Simulation summary

clean Si0.5Ge0.5(001)-(2×1) strained to Si (−2.0%), reaction S (adatom) + Si (top layer) → S (top layer) + Si (adatom) (an adatom's exchange into the top layer), in-plane supercell area 2.36 nm²; rev-vdW-DF2//r²SCAN+rVV10 (remark: not checked against measurements; its electronic state is in doubt; one random arrangement of the alloy); activation barrier 1.43 eV; reverse barrier 1.11 eV
a-Ta2O5 with 4.7 surface OH sites per nm², etch step *Ta + *OH + HF(g) + NH3(g) → *Ta-F + H2O(g) + NH3(g) (HF turning OH into H2O, with NH3 as the proton's relay), at a site with one Ta that starts bonded to O at 1.88, O at 1.89, O at 1.90, O at 1.91 and O at 2.05 Å, 1.27 nm² cell; r²SCAN+rVV10 (remark: not checked against measurements; a higher saddle may lie on the way; one patch of a glass that a learned potential made; the saddle covers only a later part of the step; the surface is metastable, as it has a lower form); activation barrier (from the start of the path) 0.02 eV; transition-state energy (relative to the separated reactants) -2.00 eV
α-cristobalite SiO2(101) at a single-silanol coverage of 4.9 groups/nm², etch step (*O)3Si(CH3) + HCl(g) → (*O)3SiCl + CH4(g) (HCl replacing CH3), A_cell = 1.63 nm²; HSE06-D3(BJ)//r²SCAN+rVV10 with a ωB97M-V cluster correction (remark: r2SCAN+rVV10 missed its lab check on barriers); activation barrier (from the adsorbed state) 2.19 eV
Si(110) with a monolayer of F (one on each outermost Si atom), etch step (*Si)(*SiF)2SiF + HCl(g) → (*Si)(*SiF)SiClF + *SiHF (HCl breaking the Si-Si chain bond), A_cell = 1.25 nm²; r²SCAN+rVV10 (remark: this method missed its lab check on barriers); activation barrier (from the adsorbed state) 1.83 eV; transition-state energy (relative to the separated reactants) 1.59 eV; reverse barrier 1.51 eV; overall barrier (largest rise from any state to a later one) 1.83 eV
H-passivated Ge(100)-(2×1), each dimer atom bonded to one H, reaction Ge-H* + SiH(NMe2)3 → Ge-SiH(NMe2)2* + HNMe2 (ligand exchange on a hydrogen-ended surface), in-plane supercell area 1.28 nm²; HSE06-D3(BJ)//r²SCAN+rVV10 (remark: not checked against measurements); activation barrier (from the adsorbed state) 0.74 eV; transition-state energy (relative to the separated reactants) 0.04 eV; reverse barrier (from the adsorbed products) 0.23 eV
otherwise H-capped (11-20) surface of the 4H polytype of SiC, reaction SiCl3CH3(g) → SiCl2CH3* + Cl* (dissociative adsorption; SiCl2CH3 goes to the C atom and Cl to the Si atom) at two bonded surface atoms (bare Si and bare C), A_cell = 1.07 nm²; HSE06-D3(BJ)//r²SCAN+rVV10 with a ωB97M-V cluster correction (remark: r2SCAN+rVV10 missed its lab check on barriers); activation barrier (from the adsorbed state) 0.51 eV; transition-state energy (relative to the separated reactants) -0.26 eV; reverse barrier 1.45 eV; overall barrier (largest rise from any state to a later one) 0.51 eV
bare (-111) surface of monoclinic ZrO2, reaction TiCl4 → TiCl3* + Cl* (dissociative adsorption), A_cell = 1.33 nm²; rev-vdW-DF2//r²SCAN+rVV10 (remark: r2SCAN+rVV10 missed its lab check on barriers); activation barrier (from the adsorbed state) 0.35 eV; transition-state energy (relative to the separated reactants) -2.28 eV; reverse barrier 0.29 eV
ZnF2(110) slab with one more ZnF2 unit, ligand transfer F* + AlCl(CH3)2 → Cl* + AlF(CH3)2, which hands Cl to the added Zn atom (originally bonded to 5 F), 1.65 nm² slab cell; rev-vdW-DF2//r²SCAN+rVV10 (remark: r2SCAN+rVV10 missed its lab check on barriers; a higher saddle may lie on the way); activation barrier (from the adsorbed state) 0.28 eV; transition-state energy (relative to the separated reactants) -1.87 eV; reverse barrier (from the adsorbed products) 0.41 eV
bare α-Al2O3(1-102), etch step CHF3(g) → CHF2 (on 1 Al and 1 O) + F (on 1 Al) (CHF3 breaking its C-F bond), 1.22 nm² cell; RPBE//r²SCAN+rVV10 (remark: not checked against measurements); activation barrier (from the adsorbed state) 1.35 eV; transition-state energy (relative to the separated reactants) 1.47 eV; reverse barrier 2.42 eV; overall barrier (largest rise from any state to a later one) 1.47 eV
hydroxylated monoclinic HfO2(-111), with 2.3 terminal OH and 2.3 bridging OH per nm², reaction O-H* + O-Mg(C5H5)* → (O)2Mg* + CpH (later ligand exchange; following O-H* + MgCp2 → O-Mg(C5H5)* + CpH; the grafted Mg is bonded to two O and one OH of the surface), 1.31 nm² cell; rev-vdW-DF2//r²SCAN+rVV10 (remark: r2SCAN+rVV10 missed its lab check on barriers); activation barrier 1.05 eV; reverse barrier (from the adsorbed products) 0.02 eV; overall barrier (largest rise from any state to a later one, desorption included) 2.18 eV
amorphous Si3N4 with 4.3 NH2 and 4.3 NH per nm², etch step (*N)SiF3 + HF(g) + HF(g) → *NH + HF(g) + SiF4(g) (HF breaking the last Si-N back bond, with a second HF as the proton's relay; once the site has reacted with 2 HF; the site also has a dative bond to *NH2), at the Si that starts bonded to F at 1.61, F at 1.61, F at 1.63, N at 1.73 and N at 2.15 Å, whose 1.73 Å bond breaks, 1.16 nm² cell; HSE06-D3(BJ)//r²SCAN+rVV10 with a CCSD(T) cluster correction (remark: r2SCAN+rVV10 missed its lab check on barriers; a barrierless path may exist; a higher saddle may lie on the way; its edge-sharing tetrahedra may be unusually reactive; one patch of a glass that a learned potential made; one site of one small amorphous model; the relay never takes the proton; the saddle covers only part of the step; the surface is metastable, as it has a lower form); activation barrier (from the adsorbed state) 1.64 eV; transition-state energy (relative to the separated reactants) 0.31 eV; reverse barrier (from an intermediate) 1.88 eV
fivefold-coordinated site on GaF3(01-12), ligand transfer F* + SiCl4 → Cl* + SiFCl3, which hands Cl to a top Ga atom (originally bonded to 5 F), 2.01 nm² slab cell; RPBE//r²SCAN+rVV10 (remark: r2SCAN+rVV10 missed its lab check on barriers); activation barrier (from the adsorbed state) 0.70 eV; transition-state energy (relative to the separated reactants) 1.13 eV; reverse barrier (from the adsorbed products) 0.61 eV
Si-rich a-SiN:H with 13 at.% H (Si52N56H16 model), reaction Si-Si + H2 → Si-H + H-Si of one molecule with one Si-Si bond, for the bond with the lowest-lying transition state identified; PBE0-D3(BJ) on r²SCAN+rVV10 geometries (remark: barely checked against measurements; the glass is a bond-switching model; probably about 0.2 eV too low, to judge by coupled cluster on molecules); activation barrier (from the molecule's lowest state beside the bond) 1.46 eV
amorphous GeS2, reaction S-S + NH3 → S-NH2 + H-S of one molecule with one S-S bond, at one 2.05 Å bond picked for a low transition state and for a low product, with the attacked S bonded to 1 S and 1 Ge, and the leaving S to 1 S and 1 Ge at an angle of 104° to the bond; r²SCAN+rVV10 (remark: barely checked against measurements; a learned potential made the glass; other bonds change too; probably about 0.2 eV too low, to judge by coupled cluster on molecules; includes the molecule's move from another atom, where it may react more easily); activation barrier (from the molecule's lowest state beside the bond) 2.01 eV
bare GaAs(111)B-(2×2), reaction AsH2C(CH3)3(g) → AsHC(CH3)3* + H* (dissociative adsorption) at two atoms of one trimer (bare As and bare As), in-plane supercell area 1.66 nm²; RPBE//r²SCAN+rVV10 (remark: r2SCAN+rVV10 missed its lab check on barriers); activation barrier (from the adsorbed state) 2.02 eV; transition-state energy (relative to the separated reactants) 2.30 eV; reverse barrier 1.85 eV; overall barrier (largest rise from any state to a later one) 2.30 eV
clean palladium (111) surface, reaction N2H4 → NHNH2* + H* (dissociative adsorption), in-plane supercell area 1.05 nm²; rev-vdW-DF2//r²SCAN+rVV10 (remark: r2SCAN+rVV10 missed its lab check on barriers; its electronic state is in doubt); activation barrier (from the adsorbed state) 0.91 eV; transition-state energy (relative to the separated reactants) -0.27 eV; reverse barrier 0.92 eV
bare wurtzite ZnO(10-10), reaction AlCl3 → AlCl2* + Cl* (dissociative adsorption), A_cell = 1.34 nm²; rev-vdW-DF2//r²SCAN+rVV10 (remark: r2SCAN+rVV10 missed its lab check on barriers); activation barrier (from the adsorbed state) 0.27 eV; transition-state energy (relative to the separated reactants) -3.10 eV; reverse barrier 0.21 eV
clean Ge(001)-(2×1) apart from the reaction site, reaction H* + Br* → HBr(g) (recombinative desorption) at the two atoms of one dimer (Ge-H and Sn-Br), in-plane supercell area 2.56 nm²; RPBE//r²SCAN+rVV10 (remark: r2SCAN+rVV10 missed its lab check on barriers; a lower path may exist; other bonds change too; the saddle covers only part of the step; the saddle may be that of another motion); activation barrier 1.61 eV; reverse barrier (from an intermediate) 1.57 eV; overall barrier (largest rise from any state to a later one, desorption included) 1.62 eV
β-Ga2O3(010) surface without terminating groups, etch step *GaF + HF(g) → *GaF-F + H (on 1 O), where F is shared with Ga (HF splitting its H-F bond; once the site has reacted with 1 HF), A_cell = 1.37 nm²; HSE06-D3(BJ)//r²SCAN+rVV10 (remark: not checked against measurements; a barrierless path may exist; a higher saddle may lie on the way; a lower path may exist; a surface atom is also pulled from its site; the molecule first splits at other atoms; the saddle covers only a later part of the step; the surface is metastable, as it has a lower form); activation barrier (from the start of the path) 0.62 eV; transition-state energy (relative to the separated reactants) -0.93 eV
clean AlN(10-10), reaction Si2H6(g) → SiH3* + SiH3* (dissociative adsorption; SiH3 goes to the N atom and SiH3 to the Al atom) at two bonded surface atoms (bare Al and bare N), 1.23 nm² cell; rev-vdW-DF2//r²SCAN+rVV10 (remark: r2SCAN+rVV10 missed its lab check on barriers; a higher saddle may lie on the way; other bonds change too); activation barrier (from the start of the path) 0.10 eV; transition-state energy (relative to the separated reactants) -1.93 eV; reverse barrier 0.70 eV
α-AlF3(01-12), 5c site, ligand transfer F* + AlCl(CH3)2 → Cl* + AlF(CH3)2, which hands Cl to a top Al atom (originally bonded to 5 F; already with 2 Cl in place of as many F), 1.92 nm² slab cell; ωB97M-V//r²SCAN+rVV10 (remark: r2SCAN+rVV10 missed its lab check on barriers; a higher saddle may lie on the way; a lower path may exist; other bonds change too; the barrier may be largely the molecule's release from another site); activation barrier (from the adsorbed state) 1.80 eV; transition-state energy (relative to the separated reactants) -0.39 eV; reverse barrier (from the adsorbed products) 0.60 eV
clean r-TiO2(110), reaction N2H4 → NHNH2* + H* (dissociative adsorption), in-plane supercell area 1.15 nm²; ωB97M-V//r²SCAN+rVV10 (remark: r2SCAN+rVV10 missed its lab check on barriers; sensitive to the slab's thickness); activation barrier (from the adsorbed state) 0.72 eV; transition-state energy (relative to the separated reactants) -1.24 eV; reverse barrier 0.27 eV
amorphous-phase LaAlO3, reaction La-O + CH3OH → La-OCH3 + H-O of one molecule with one La-O bond, for one 2.33 Å La–O linkage taken as typical, its attacked La having 7 bonds to O and its outgoing O having 1 to Al and 2 to La, at 98° and 131° to the linkage; r²SCAN+rVV10 (remark: barely checked against measurements; a learned potential made the glass; other bonds change too; probably about 0.2 eV too low, to judge by coupled cluster on molecules; the search is unsure in glasses with a metal; the attacked bond doesn't fully break; a higher saddle may lie on the way); activation barrier (from the molecule's lowest state beside the bond) 0.93 eV
amorphous-phase Si4O5N2, reaction Si-N + HCl → Si-Cl + H-N of one molecule with one Si-N bond, local geometry of one site selected for a low transition state: Si–N 1.62 Å, Si–N–Si 142°, 4 N nearest neighbours at the attacked Si, 2 Si at the leaving N; r²SCAN on r²SCAN+rVV10 geometries (remark: barely checked against measurements; a learned potential made the glass; probably about 0.2 eV too low, to judge by coupled cluster on molecules; next to no barrier is left with zero-point energy; the attacked bond doesn't fully break); activation barrier (from the molecule's lowest state beside the bond) 0.05 eV